First-principles data

Formula & Space group & Case & Theory & Result & observed \\
\hline
2H-tungsten(IV) selenide & P6$_3$/mmc, #194 & - & PBE+D3(BJ) & a 3.279 angstrom; unit cell dimension c 12.79 angstrom & a = 3.3 Å \\
MgScSe$_2$I & I$\bar{4}$m2, #119 & - & DFT-r2SCAN & a 4.313 angstrom; unit cell dimension c 15.95 angstrom & - \\
molybdenum mononitride & P6$_3$/mmc, #194 & $\mathrm{W_{Mo}}$ (site 1 of 2), -0.8% biaxial strain in the (0001) plane, 1/16 doping & DFT-PBEsol & a 2.809 angstrom; unit cell dimension c 11.36 angstrom; average bond length at the dopant site (6 nearest neighbors) 2.112 angstrom; relative change in volume per atom 0.102 % & - \\
chalcopyrite silver gallium disulfide & I$\bar{4}$2d, #122 & - & DFT-PBEsol & a 5.650 angstrom; unit cell dimension c 10.49 angstrom; ρ$_{calc}$ 4.796 g/cm^3; ⟨d$_{NN}$⟩ 2.340 angstrom; mean nearest-neighbour (NN) distance of sulfur for a coordination number of 4 2.394 angstrom & a = 5.755 Å, density = 4.72 g/cm³ (chalcopyrite, X-ray) \\
lead monosulfide & P6$_3$mc, #186 & - & r²SCAN+rVV10 & a 4.088 angstrom; unit cell dimension c 7.461 angstrom & - \\
GdPd2P2 & I4/mmm & Li substituting for Pd, 1 in 10 & DFT-PBE & a 4.083 angstrom; unit cell dimension c 10.06 angstrom; average bond length at the dopant site (4 nearest neighbors) 2.463 angstrom; relative change in volume per atom -0.717 % & - \\
Ga6N5P & Cm & C substituting for N (site 2 of 5), 10% C & DFT-r2SCAN & a 17.42 angstrom; unit-cell edge length b 3.221 angstrom; unit cell dimension c 5.423 angstrom; average bond length at the dopant site (4 nearest neighbors) 1.935 angstrom; relative change in volume per atom 0.337 % & - \\
Ti-Nb-Al compound TiNbAl$_6$ & C2/m, #12 & - & DFT-PBEsol & a 9.390 angstrom; unit-cell edge length b 3.816 angstrom; unit cell dimension c 7.636 angstrom & - \\
Cd3SnS4 & Cmmm & As substituting for S (next to 4 Cd and 2 Sn), 12.5% As & DFT-PBEsol & a 7.744 angstrom; unit-cell edge length b 10.91 angstrom; unit cell dimension c 3.884 angstrom; average bond length at the dopant site (6 nearest neighbors) 2.727 angstrom; relative change in volume per atom 0.050 % & - \\
ordered Ti$_{0.5}$Zr$_{0.5}$ & - & (100) slab, approximately 8 Å in thickness, {11-20}-oriented with respect to the parent hexagonal axes & DFT-PBEsol & a 4.879 angstrom; unit-cell edge length b 5.296 angstrom; ⟨d$_{NN}$⟩ 2.842 angstrom; vertical distance between the top and bottom atoms 6.098 angstrom & - \\
Li$_2$Mg$_3$As$_2$S & P4/mmm, #123 & $\mathrm{P_{S}}$, sublattice concentration 1/4 & DFT-PBE & a 3.828 angstrom; unit cell dimension c 9.979 angstrom; average bond length at the dopant site (6 nearest neighbors) 2.569 angstrom; relative change in volume per atom 0.828 % & - \\
zinc monoselenide & Imm2, #44 & with -0.75% equibiaxial strain applied parallel to (110) & DFT-PBEsol & a 3.957 angstrom; unit-cell edge length b 4.011 angstrom; unit cell dimension c 5.596 angstrom & - \\
SeO2 & Pmc21 & N substituting for O (site 1 of 3), 1 in 16 & PBE+D3(BJ) & a 5.137 angstrom; unit-cell edge length b 4.496 angstrom; unit cell dimension c 7.685 angstrom; ⟨d$_{NN}$⟩ at the dopant site 1.736 angstrom; relative change in volume per atom 0.294 % & - \\
ordered Ge$_{0.3}$Si$_{0.7}$ & Cm, #8 & $\mathrm{Ga_{Si}}$ (site 2 of 7), sublattice concentration 1/21 & DFT (LDA) & a 6.704 angstrom; unit-cell edge length b 3.868 angstrom; unit cell dimension c 15.99 angstrom; average bond length at the dopant site (4 nearest neighbors) 2.407 angstrom; relative change in volume per atom 0.415 % & - \\
ordered Ge$_{0.5}$Si$_{0.5}$O$_2$ & Pmmm, #47 & $\mathrm{Ga_{Ge}}$ (site 2 of 2), sublattice concentration 1/6 & DFT-PBEsol & a 2.787 angstrom; unit-cell edge length b 6.105 angstrom; unit cell dimension c 6.139 angstrom; average bond length at the dopant site (6 nearest neighbors) 1.917 angstrom; relative change in volume per atom 0.710 % & - \\
AlN & Fm-3m & In substituting for Al, 1 in 16 & DFT-PBEsol & a 4.094 angstrom; average bond length at the dopant site (6 nearest neighbors) 2.159 angstrom; relative change in volume per atom 3.692 % & - \\